Simulation summary

fcc Cu Σ11 (113)[1-10] symmetric tilt grain boundary containing Mo solute, most favorable segregation site, 1 solute per 0.85 nm² | DFT-r2SCAN | distance from the Mo solute to the nearest Cu atom 2.57 Å | Bader charge of the Mo solute 0.58 e | Hirshfeld-partitioned magnetic moment of solute Mo 0.63 μ_B | Voronoi volume VV of solute Mo 12.8 Å³
rocksalt-structured Al0.67Sc0.33N with substitutional Ga at a cation fraction of 33.3%, fully relaxed, single Sc16Al16Ga16N48 SQS | DFT (LDA) (remark: the same calculation in r2SCAN+rVV10 missed its lab check) | relative energy with respect to the wurtzite phase 171.6 meV per formula unit
bare TiN(100), 1,2-ethanedithiol adsorbed, 1.16 nm² cell | r2SCAN+rVV10 (remark: not checked against measurements; its electronic state is in doubt) | energy change on adsorption of the intact molecule (negative if bound) -1.22 eV
amorphous In-Ga-Zn oxide (In:Ga:Zn = 1:1:4), O atom (neighbours Ga at 1.82 Å (which has 4 O), Zn at 1.96 Å (3 O), In at 2.15 Å (5 O); 2.82 Å from the defect) at interstitial H (charge 0; as H on metal; nearest metals Zn at 1.7 Å, Zn at 1.7 Å, Zn at 3.3 Å, Ga at 3.4 Å and In at 3.5 Å) | HSE06 on r2SCAN geometries (remark: a learned potential made the glass; the structure isn't a minimum in HSE06; this form is never the stable one in HSE06) | s-channel spin population in the atom's projector augmented-wave sphere 0.001 electrons | p component of the local spin magnetization in the PAW sphere 0.061 electrons
wurtzite GaN doped with 16.7% La on the cation sites, (0001) growth plane, -2% biaxial strain, one quasi-random Ga40La8N48 simulation cell, free of domain walls | r2SCAN+rVV10 (remark: this method missed its lab check) | piezoelectric strain coefficient d33,f of a clamped thin film, normal to the film plane 2.05 pm/V
diamond cubic Si (space group Fd-3m), C on Si's site next to interstitial C, charge 0, D2d symmetry, atom: one of the defect's two C, with 1 C and 2 Si as neighbours | DFT-r2SCAN (remark: the ground state's spin is unsure) | largest principal self-force constant with all other atoms frozen 33.4 eV/Å² | middle eigenvalue of the on-site force-constant matrix with all other atoms held fixed 20.3 eV/Å² | lowest eigenvalue of the single-atom Hessian (all other atoms frozen) 5.41 eV/Å²
[Zr(OH)3(H2O)3]⁺ dissolved in water, distorted coordination octahedron, total spin 0 | ωB97M-V/SMD//B3LYP-D4 with no outer waters | ε_HOMO -11.083 eV | E_LUMO (possibly a diffuse state) 0.420 eV | Gibbs energy of solvation in a continuum solvent -427.2 kJ mol⁻¹ | dipole moment in the center-of-mass frame 17.34 D
CH3O adsorbed on Rh(211) | RPBE//rev-vdW-DF2 (remark: the same calculation in rev-vdW-DF2 missed its lab check) | formation energy (gas-phase references: CH4, H2O, H2) 1.11 eV
BaTiO3 in the perovskite structure with 1 vacant Ba site and 1 vacant O site for every 8 formula units, Cm symmetry, lowest in energy of the configurations tested, zero-stress cell, axes apc ≤ bpc ≤ cpc, single domain at constant strain and 0 K | DFT-PBEsol (remark: the same calculation in r2SCAN+rVV10 missed its lab check; seems to include a switch that may be irreversible; the cell is polar, so this may be a frozen ferroelectric's response) | effective k value along b over ±1 MV/cm 213 | polarisation response to a 1 MV/cm field along b, in the less polarisable sense 13.19 μC/cm2 | energy-storage density W at E = 1 MV/cm (E ∥ b, stiffer polarity) 3.66 J/cm³ | electric-field-induced polarisation under 1 MV/cm in the more polarisable sense of the b axis 24.35 μC/cm2 | energy-storage density W at E = 1 MV/cm (E ∥ b, softer polarity) 13.81 J/cm³
amorphous Si3N4 with 4.3 NH2 and 4.3 NH per nm², reaction C6H4N3* + H* → benzotriazole at a full inhibitor layer of benzotriazole (bound by benzotriazole + NH2* → C6H4N3* + NH3; 3.4 per nm²), 1.16 nm² cell | optB88-vdW//r2SCAN+rVV10 (remark: r2SCAN+rVV10 missed its lab check on layers' densities and losses; its edge-sharing tetrahedra may be unusually reactive; one patch of a glass that a learned potential made; the products lie above the transition state; the saddle may be that of another motion; the slab has a lower form) | energy barrier to reaction 2.95 eV | largest barrier from any local minimum along the path 3.11 eV
Ti(CH3NCH2)(N(CH3)2) adsorbed on Al-terminated γ-TiAl(110) | r2SCAN+rVV10//rev-vdW-DF2 (remark: the same calculation in rev-vdW-DF2 missed its lab check; the slab's lower magnetic state isn't used) | ΔE_form (ref. Ti(s), CH4(g), NH3(g), H2(g)) 1.67 eV
threefold-coordinated Si with two C and one N neighbours and an unpaired dangling bond, near the nitrided SiO2/4H-SiC(11-20) interface, 0.6 Å into the 4H-SiC from interface 2, total charge 0, reaction: Si• + NH3 → Si-NH2 + H | HSE06 + transition-state theory with a kT/h prefactor (remark: one path at one site in one model; the bonds that change differ from those named; an end point may not be fully relaxed; not checked against measurements) | order of magnitude, log10(k/s⁻¹), of the forward rate with zero-point vibrational energy correction at 125 °C -7.0 | order of magnitude, log10(k/s⁻¹), of the forward rate with zero-point vibrational energy correction at 400 °C 1.3 | log10 of the reverse-reaction rate per second with zero-point vibrational energy correction, 125 °C 4.9 | log10 of the reverse-reaction rate per second with zero-point vibrational energy correction, 400 °C 8.4
In2Ba (space group Imma), relaxed using the r2SCAN functional, a the shortest axis and c the longest | HSE06 + Boltzmann transport with a constant relaxation time (remark: the same calculation in r2SCAN missed its lab check on Hall coefficients for a constant mean free path) | ordinary RH at 295 K (H ∥ a, low-field limit, negative if electron-like) 1.90 ×10⁻¹⁰ m³/C | ordinary low-field Hall coefficient RH for B ∥ b at 295 K (negative for electrons) 34.4 ×10⁻¹⁰ m³/C | ordinary weak-field Hall coefficient at 295 K with the field along the c axis (negative for electron-like carriers) 5.70 ×10⁻¹⁰ m³/C | ordinary ⟨RH⟩ (295 K, B → 0, orientation average) 14.0 ×10⁻¹⁰ m³/C
gas-phase dissociative ionization e⁻ + BaMe → Ba + CH3⁺ + 2 e⁻ | PBE0-D3(BJ)//ωB97X-D3(BJ) (remark: not checked against measurements) | thermochemical onset at 0 K 11.91 eV
4H-SiC(0001), with one H on each top Si atom, reaction Si-H* + Hf(NMe2)4 → Si-NMe2* + HfH(NMe2)3 (Hf(NMe2)4 = tetrakis(dimethylamido)hafnium), 0.98 nm² cell | optB88-vdW//r2SCAN+rVV10 (remark: not checked against measurements; on the hexagonally stacked one of this polytype's two terraces; the gaseous product is hardly bound there) | reaction energy to the adsorbed products, relative to the separated reactants 1.20 eV
gas-phase dissociation MoCl3(OEt)⁺ → MoCl2(OEt) + Cl⁺ | ωB97M-V//ωB97X-D3(BJ) (remark: not checked against measurements) | dissociation energy at 0 K 8.22 eV